Calculated properties

SrIrSiN (space group #129)
functional: r2SCAN
E_form: -1.16 eV/atom

Ag₂ZnGeTe₄ (space group #82)
functional: HSE06
E_form: -0.28 eV/atom

La₈CoNi₂ (space group #57)
functional: r2SCAN
E_form: -0.13 eV/atom

ZrTi₃N₄ (space group #65)
functional: r2SCAN
E_form: -1.89 eV/atom

Sc₄IrAl₃ (space group #47)
functional: r2SCAN
E_form: -0.65 eV/atom

CaGe₃ (space group #139)
functional: r2SCAN
E_form: -0.26 eV/atom

Cu₂GeTeS₂ (space group #44)
functional: r2SCAN
E_form: -0.30 eV/atom

Na₂HgTe₂ (space group #72)
functional: r2SCAN+rVV10
E_form: -0.71 eV/atom